Simulation summary

compound; symmetry; functional; bulk modulus [GPa]
Ba2CdS3 (barium cadmium sulfide); Pnma; r2SCAN+rVV10; 47
NiPdTe (nickel palladium telluride); Pnma; GGA-PBEsol; 143
Y2PS; R-3m; r2SCAN+rVV10; 95
Sr23Ca8AgO32 (strontium calcium silver oxide); P4/mmm; r²SCAN; 99
Tm7ScTa8C16 (thulium scandium tantalum carbide); P-1; r²SCAN; 233
La2MgNiO6 (lanthanum magnesium nickel oxide); R-3; r²SCAN; 168
Ca24Ru5WO36; P-1; r²SCAN; 117
Sr-Ni-Al compound SrNiAl2; Cmcm; r²SCAN; 60